DFT results

formula	space group	theory	result
Rb2Np2Se5	Cmce, no. 64	r2SCAN+rVV10	magnitude of m_s(Np) with SOC 2.94 μ_B; magnitude of m_s(Se) with SOC 0.10 μ_B; total spin moment (SOC included) 5.77 μB per formula unit
ScRhPt6	P4/mmm, no. 123	DFT-r2SCAN	elastic constant C11 386 GPa; elastic constant C12 135 GPa; elastic constant C13 189 GPa; elastic constant C33 328 GPa; elastic constant C44 107 GPa; elastic constant C66 65.9 GPa